Q: What does DFT (PBEsol) give for MoIrCu4 (F-43m)?
A: The formation energy is 0.1 eV atom⁻¹.

Task: estimate the r2SCAN+rVV10 result for LaYO2Te (I4mm) (-1.6% biaxial strain in the (001) plane).
Answer: atomic volume 20 Å³/atom

Q: What does DFT (LDA) give for Fe2CoPdNi4 (P4/mmm)?
A: The mean density of states in a window of roughly ±0.2 eV centred on E_F is 0.824 states/eV per atom, the spin polarization around the Fermi energy is -57.29 %, the Voigt–Reuss–Hill shear modulus is 110.8 GPa, the E_Hill is 288.7 GPa, the single-crystal elastic constant C11 is 330.5 GPa and the single-crystal elastic constant C12 is 200.9 GPa.

Task: estimate the rigid-ion Morse (force field) result for GeSiO4 (Fdd2) (+3% uniaxial deformation along [001]).
Answer: energy difference ΔE with respect to the unstrained lattice 3.304 meV/atom and stress along the uniaxial loading direction (positive for tension) 2.396 GPa

Q: What does DFT (PBEsol) give for CaFeAs2O6 (R3) (remark: doubtful: the gap is so narrow that the bands may be inverted)?
A: The hole effective mass m_h* harmonically averaged over directions is 2.320 m_e.

Q: What does DFT (PBEsol) give for Hf2CSe (P6_3/mmc) (+1.6% (0001) biaxial strain)?
A: The mean density of states in a window of roughly ±0.2 eV centred on E_F is 0.175 states/eV per atom, the energy difference ΔE with respect to the unstrained lattice is 7.579 meV/atom and the average in-plane stress (tensile positive) is 5.025 GPa.

Q: What does PET-OMAD-S (machine-learned potential) give for RbAlP (C2/m) (+0.8% uniaxial deformation along [010])?
A: The atomic volume is 25 Å³/atom.

Task: estimate the DFT (r2SCAN) result for Sc2BiSb (P3m1) (P3m1 order with 25% unlike pairs).
Answer: unit cell dimension a 4.214 Å, lattice parameter c 13.85 Å, ρ_calc 6.559 g/cm3 and average distance from each atom to its closest neighbor 2.973 Å

Q: What does PBEsol+U give for CmO2 (Fm-3m)?
A: The maximum atom-resolved spin moment is 6.455 μB.

Task: estimate the PET-OMAD-S (machine-learned potential) result for HfSbTe4 (P2/m) (remark: doubtful: it includes the strain energy of another functional's geometry).
Answer: total energy with respect to the C2/m configuration with 67% unlike-atom pairs 6.562 meV/atom

Task: estimate the DFT (PBEsol) result for WMnFeGa (P4222) (at 10 GPa).
Answer: atomic volume 12 Å³/atom

Task: estimate the SevenNet-l3i5 (machine-learned potential) result for Pb2CdSnS4 (R-3m).
Answer: formation energy -0.5 eV atom⁻¹

Q: What does optB88-vdW give for Nb3Si2 (P4/mbm)?
A: The mean density of states in a window of roughly ±0.2 eV centred on E_F is 0.694 states/eV per atom.

Q: What does WC give for ScPdGa (P-6m2)?
A: The mean density of states in a window of roughly ±0.2 eV centred on E_F is 0.583 states/eV per atom and the mean Fermi velocity ⟨v_F⟩ is 4.411 10⁵ m/s.

Task: estimate the DFT (PBEsol) result for Ca2NiPdO6 (R-3) (R-3 order with 100% unlike pairs) (remark: doubtful).
Answer: electron band mass 3.79 m_e

Task: estimate the DFT (LDA) result for HfFe4Zr (F-43m) (+1% uniaxial deformation along [001]).
Answer: mean density of states in a window of roughly ±0.2 eV centred on E_F 1.396 states/eV per atom, spin polarization around the Fermi energy -20.22 % and maximum atom-resolved spin moment 1.193 μB

Task: estimate the SevenNet-0 (machine-learned potential) result for SrInAgSSe2 (Cmcm).
Answer: atomic volume 25 Å³/atom

Task: estimate the TASK result for C38H22 (P2_1/c) (pressurized to 2 GPa).
Answer: theoretical smallest valence-to-conduction band gap at the same k-point 1.582 eV

Task: estimate the DFT (PBEsol) result for LuAg5 (C2/m).
Answer: frequency of the lowest Γ-point optical mode (negative values denote imaginary frequencies) 72.54 cm⁻¹

Q: What does HSE06+D3(BJ) give for CdI2-type hafnium ditelluride (under +0.75% shear between [1-100] and [11-20])?
A: The theoretical E_gap is 0.0 eV.

Q: What does HSE06+BSE give for CrSCl (chromium sulfide chloride) (P3m1) (pressurized to 6 GPa)?
A: The binding energy of the lowest Q = 0 exciton is 0.781 eV and the optical gap (lowest bright exciton) is 2.486 eV.

Task: estimate the PET-MAD-S 1.6 (machine-learned potential) result for CdPb3Se2Te2 (R3m).
Answer: frequency of the lowest Γ-point optical mode (negative values denote imaginary frequencies) 34.37 cm⁻¹

Task: estimate the PET-OMat-S (machine-learned potential) result for PdAuIn4 (P4/mmm).
Answer: atomic volume 24 Å³/atom

Q: What does DFT (PBEsol) give for MnPt2Al (Cmmm) (+2% (010) biaxial strain) (remark: not the ground state)?
A: The average in-plane stress (tensile positive) is 3.847 GPa.